[DFT (r2SCAN)] C4 Nb1 Si3 (P3m1) (remark: doubtful: the average over energy may be far from the value at the Fermi level itself, and can even change the other way): density of states within about 0.4 eV of the Fermi energy = 0.235 states/eV per atom
[PBE+D3(BJ)] 1T-TiSe₂, scandium substitutional on titanium (Sc_Ti), biaxial ε∥ = -3.6% on (0001), doping level 1/9: density of states within about 0.4 eV of the Fermi energy = 0.336 states/eV per atom
[DFT (r2SCAN)] C1 N4 Nb3 Zr2 (Cm), neutral antisite niobium on the zirconium sublattice (Nb_Zr) (next to 6 N), supercell of 30 atoms: density of states within about 0.4 eV of the Fermi energy = 0.329 states/eV per atom
[DFT (r2SCAN)] hafnium tantalum vanadium carbide (Hf₂Ta₂VC₅) (R3m): density of states within about 0.4 eV of the Fermi energy = 0.303 states/eV per atom